V_{O} (q = 0) in Cs4BeGa3Ti3O12(AsO4) in P21 was studied in HSE, where its vacancy-induced change in total magnetic moment equals 0.00 μB.

Within HSE, GdGe39SbTe8Se31 in P1 is found to have a calculated band-gap energy of 1.08 eV.

diopside (calcium magnesium metasilicate) in C2/c was studied in r²SCAN, where its enthalpy of formation equals -3.19 eV per atom. Experiment gives it a formation enthalpy of -3210.8 kJ/mol (diopside, 298.15 K).

silver iodide in I4/mmm was studied in the study of doping limits (r²SCAN+rVV10, against HSE06's band edges), where its p-type pinning energy relative to the VBM equals -0.49 eV.

Cd4Ta2O9 in P-3c1 was studied in r²SCAN, where its shear elastic modulus equals 45 GPa and its Young's modulus (Y) equals 122 GPa.

Within r²SCAN+rVV10, V_{Se} (q = 0) in BaHgSe in P4/nmm is found to have a vacancy-induced change in total magnetic moment of 0.00 μB.

Within r²SCAN, AuSc15O16(SeO3)8 in P1 is found to have an enthalpy of formation of -2.59 eV per atom.

The (010) surface of Tl2UO4 in Cmce was studied in r²SCAN+rVV10, where its E_vac − E_VBM equals 5.37 eV.

Within G₀W₀@r²SCAN (with r²SCAN's spin-orbit coupling added), PbAs2O6 in P63/mcm is found to have a calculated spin-orbit-corrected G0W0 minimum direct gap of 5.01 eV and a calculated G0W0+SOC direct–fundamental gap difference of 0.37 eV.

Within r²SCAN, LiCo2Ge in Fm-3m is found to have a mass density of 7.61 g/cm^3, an energy relative to the most stable decomposition products of 95 meV per atom, a cohesive energy (E_coh) of 3.80 eV per atom and a DOS at E_F of 0.33 per eV per atom.

Within r²SCAN+rVV10, BiCu2SbS4 in Cm is found to have a volume of 21.2 Å³ per atom.

Within HSE, barium oxide in I41md is found to have a calculated band-gap energy of 3.83 eV. In the lab, BaO (rocksalt, Fm-3m) shows a band gap of 4.0 eV.

Within r²SCAN, ordered LuIn0.125Al0.875O3 in P-1 is found to have a mass density of 8.44 g/cm^3, an energy relative to the most stable decomposition products of 39 meV per atom and a cohesive energy (E_coh) of 6.74 eV per atom.

The (110) surface of Na7O2(PO4) in Cc was studied in GGA-PBEsol (remark: may be polar), where its surface energy equals 0.50 J/m².

A (33-1) slab of Pd5Pb3 in C2/c was studied in r²SCAN, where its work function Φ equals 4.38 eV.

B4AsP3 in I-42m was studied in r²SCAN, where its enthalpy of formation equals -0.38 eV per atom.